Q: What does a mean-field microkinetic model on r2SCAN+rVV10//rev-vdW-DF2 (worse than guessing on published processes) give for thermal ALD of MoSi2 on Mo/Si-terminated tetragonal MoSi2(110) from MoO2Cl2, then Si2H6 (doses: 10 Pa for 2 s then 100 Pa for 10 s, with 5 s purges) (remark: this model missed its lab check; some by-products' volatility is assumed; no growth of MoSi2, with solid SiO2 favoured; that may be false, as this functional puts deposition too far uphill; not yet steady)?
A: The net Mo gain per ALD cycle at a substrate temperature of 200 °C is 0.015 atoms/nm² and the net Si gain per ALD cycle at a substrate temperature of 200 °C is 0.031 atoms/nm².

Q: What does a mean-field microkinetic model on optB88-vdW//rev-vdW-DF2 (worse than guessing on published processes) give for thermal ALD cycle Mo(C6H6)(CO)3/purge/CH3CH2I/purge/H2/purge for Mo growth on Mo(110) (doses: 10 Pa for 2 s then 100 Pa for 10 s then 100 Pa for 10 s, with 5 s purges) (remark: this model missed its lab check; the model has no sink for the precursor's carbon, so any that stays limits growth; no growth of Mo, with solid C favoured; that may be false, as this functional puts deposition too far uphill; the precursor alone deposits more if its residues can form a compound; not yet steady)?
A: The net Mo gain per ALD cycle at a substrate temperature of 300 °C is 0.030 atoms/nm².